DFT results

RbY2TlSe4 in P-6m2; PET-MAD-S 1.6 (machine-learned potential); volume 30 A^3/atom
AgLi2LaP2 in P-3m1, under uniaxial strain of +1.5% in the [0001] direction; LDA; volume 17 A^3/atom
CaTiV2O8 in I-4m2; r²SCAN; D_calc 3.720 g/cm3; average distance from each atom to its closest neighbor 1.784 Å; unit-cell edge length a 6.866 Å; lattice parameter c 6.018 Å; average distance from the Ti site to its 8 nearest neighbors 2.144 Å
Na6In2As3P in Cm; r2SCAN+D4; formation energy -0.5 eV atom⁻¹
AcCuTeO6 in P312; AM05+U; magnetic moment 0.2 Bohr magnetons per atom
GaAl2N2P in Cm, biaxial ε∥ = +1.2%, (100) plane; PBEsol; volume 14 A^3/atom
Nb2C (niobium subcarbide) in P42/mnm; SCAN; volume 14 A^3/atom
tetragonal scheelite bismuth orthovanadate, +2% [001] uniaxial strain, lateral dimensions fixed; LDA; computed bandgap 2.1 eV